Ti4Th2H9 (R3) / DFT-r2SCAN / density 6.90 g/cm³ / energy above competing phases 61 meV/atom / cohesive energy 3.88 eV/atom / states at Fermi level 0.38 per eV per atom
Mg6Ni2Sn (Immm) / DFT-r2SCAN / density 3.69 g/cm³ / energy above competing phases 58 meV/atom / cohesive energy 2.65 eV/atom / states at Fermi level 0.41 per eV per atom
Li2CoInO4 (C2/m) / r2SCAN+U / density 5.53 g/cm³ / energy above competing phases 49 meV/atom
SmCsO2 (P63/mmc) / DFT-r2SCAN / density 6.68 g/cm³ / energy above competing phases -59 meV/atom
OsFeBa2O6 (Fm-3m) / DFT-PBE / density 7.69 g/cm³ / energy above competing phases 11 meV/atom / cohesive energy 5.49 eV/atom / states at Fermi level 0.16 per eV per atom
BaHgIn (P63/mmc) / DFT-r2SCAN / density 7.62 g/cm³ / energy above competing phases 50 meV/atom / cohesive energy 2.20 eV/atom / states at Fermi level 0.60 per eV per atom
LuCoB4 (Cmmm) / DFT-r2SCAN / density 8.52 g/cm³ / cohesive energy 6.27 eV/atom / states at Fermi level 0.26 per eV per atom
NbI3 (Pmmn) / r2SCAN+D4 / density 5.29 g/cm³ / energy above competing phases 12 meV/atom / states at Fermi level 0.00 per eV per atom
Fe2Rb3O5 (Cm) / r2SCAN+U / density 3.33 g/cm³
Fe4Ca2Sr2O11 (C2) / r2SCAN+U / density 4.81 g/cm³ / energy above competing phases 57 meV/atom
TaPaO5 (C2/c) / DFT-r2SCAN / density 8.23 g/cm³ / cohesive energy 7.57 eV/atom
MnBiTe2I (C2/m) / r2SCAN+rVV10 / density 6.72 g/cm³ / cohesive energy 2.96 eV/atom